CdMnSeTe (R3m), (11-20) surface, 8.7 Å film / PET-OMat-S (machine-learned potential) (remark: not the ground state) / surface energy σ 0.21 J/m^2
RbNaH2O2 (Pm), neutral Na antisite on the Rb site (NaRb), 48-atom cell, from the pure elements / r2SCAN (remark: doubtful: it includes the strain energy of another functional's geometry) / energy of formation 0.24 eV
perovskite LaScO3, (100) face, 11.5 Å film / PBEsol / IP 5.63 eV
InGaPSb (P3m1), Sn substituting for Ga (next to 4 P), 25% Sn / HSE06 (remark: doubtful) / cell spin magnetic moment 0.393 μ_B / largest atomic spin magnetic moment 0.112 μ_B
defect chalcopyrite CdIn2Se4 / PBE / mass density 5.134 g/cc / mean nearest-neighbor separation 2.647 angstrom / a 6.007 angstrom / lattice parameter c 11.80 angstrom / avg. distance from In to its 4 NNs 2.640 angstrom [experiment: density = 5.54 g/cm³ (β), a = 5.81, c = 11.62 Å (β)]
rhombohedral Sb (R-3m), (0001) surface, 3.7 Å film / PBEsol+SOC / calculated band gap 0.80 eV [experiment: bulk Sb (amorphous): band gap = 0.1 eV]
Pb3S2Se (P-3m1) / PET-OMat-S (machine-learned potential) / formation energy per atom -0.55 eV atom⁻¹
PtS2 (P-3m1), freestanding sheet, 3 layers / PBE (remark: doubtful: it includes the strain energy of another functional's geometry) / cleaving energy -0.22 J/m^2
La4P3N (Pm-3m) / PBE (remark: doubtful) / shear modulus (VRH average) 47.23 GPa / Young's modulus (Voigt–Reuss–Hill average) 117.7 GPa / Poisson's ratio (Hill) 0.246 / isotropic aggregate VP 5.117 km/s / transverse elastic wave velocity in the polycrystal 2.971 km/s / Debye temperature derived from elastic moduli 332.6 K
Al6P2NAs3 (P31m) / PBE / empirically predicted hardness HV 7.003 GPa / isotropic aggregate VP 6.718 km/s / transverse elastic wave velocity in the polycrystal 3.794 km/s / Debye temperature derived from elastic moduli 463.9 K
Pd4S (P-421c), (100) face, 5.2 Å film / vdW-DF-cx / electronic density of states near the Fermi level (within about 0.2 eV) 1.079 states/eV per atom
HgTeWO6 (P-421m), (100) face, 10.6 Å film / PBE / surface energy σ 0.31 J/m^2